Calculated properties

formula	case	theory	remark	quadrupole coupling C_Q of ¹⁷O [MHz]	field-gradient asymmetry η
amorphous InGaZnO4 of low density (4.75 g/cm³)	O atom (bonded to 2 In, 1 Ga and 1 Zn; 3.35 Å from the defect) at an O vacancy (charge 0; the missing O was bonded to 1 In and 2 Ga; nearest metals In at 1.6 Å, Ga at 1.6 Å, Ga at 2.5 Å, Ga at 3.3 Å and Ga at 3.6 Å)	r²SCAN	such values missed their lab check; a learned potential made the glass; includes a lasting rearrangement of the glass	2.65	0.13